Calculations on gaseous MoClBr4⁻ (triplet, anion of: tetrabromochloromolybdenum) with ωB97X-D3(BJ) yield a largest Br–Mo–Cl bond angle of 120 degrees.